- Co2 Ni2 Pd1 Si10 (Imm2): GFN1-xTB (tight binding) cell volume per atom 14.8 Å³/atom
- Co10 Cu1 Ni1 (Cm): MACE-MPA-0 (machine-learned potential) cell volume per atom 11.0 Å³/atom